Calculated properties

[r2SCAN] a-InGaZnO4 model prepared by cooling at 270 K/ps, O atom (bonded to 2 In and 1 Ga at 1.82 to 2.32 Å), defect-free quenched configuration #6 (remark: such values missed their lab check; a learned potential made the glass; the sign means little, as η is near 1): ¹⁷O C_Q = -4.88 MHz, asymmetry parameter η of the electric field gradient tensor = 0.91
[transition-state theory on ωB97M-V//r²SCAN+rVV10] α-cristobalite SiO2(101) with 4.9 single silanols per nm², reaction aniline → NHPh* + H* (by N-H scission, opening one of the surface's Si-O bonds), 1.63 nm² cell, gas at 10 Pa (remark: r2SCAN+rVV10 missed its lab check on sticking probabilities; with estimated vibrations): log10[k(250 °C)/s⁻¹] for the adsorbed precursor state reacting = -7.8
[HSE06-D3(BJ)//r²SCAN+rVV10] Si(100) 2×1 with both atoms of every dimer bearing one F, etch step (*Si)2(*SiF)Si• + C2F6(g) → (*Si)2(*SiF)SiF + CF3(CF2)(g) (the dangling bond taking F from C2F6), 1.18 nm² surface cell (remark: not checked against measurements): energy of adsorption before the reaction step (negative if bound) = -0.21 eV, energy of the separated products relative to the separated reactants = -0.27 eV, energy of reaction from the isolated reactants to the adsorbed products, without desorption = -0.45 eV, E_des of the gaseous product = 0.18 eV
[transition-state theory on ωB97M-V//r²SCAN+rVV10] amorphous HfO2 with 6.7 OH per nm², ethanol adsorbed, 1.19 nm² cell (remark: not checked against measurements; one patch of a glass that a learned potential made): activation energy for molecular desorption from the Arrhenius equation at 250 °C = 1.10 eV, log10(k_des/s⁻¹) for molecular desorption at 150 °C = 4.4, log10(k_des/s⁻¹) for molecular desorption at 250 °C = 6.9, log10(k_des/s⁻¹) for molecular desorption at 350 °C = 8.6, log10(k_des/s⁻¹) for molecular desorption at 450 °C = 9.8